Computed values

HSE06 hybrid DFT gives ErMoO$_{4}$Br in P-1 (remark: 4f moments left out) a net magnetization of 0.00 μB/atom.
HSE06 hybrid DFT predicts that CaCrTeO$_{6}$ in Cc has a phonon mean free path at which the normalized cumulative κ$_{L}$ reaches 0.5 (BTE with HSE06, T = 300 K) of 27.5 nm and a relative contribution of four-phonon processes to the scattering of heat-carrying modes at 300 K, from the Boltzmann transport equation with HSE06 of 2.9 %.